{"compound": "4H-SiC", "space_group": "P63mc", "system": "Ru_C, 4H polytype, quasi-cubic (k) C site, neutral, 1e20 defects/cm³", "method": "r²SCAN + T-matrix and Boltzmann transport", "remark": "this method missed its lab check", "lattice thermal conductivity at 300 K (perpendicular to c) [W/(m K)]": 163, "lattice thermal conductivity at 300 K (along c) [W/(m K)]": 145}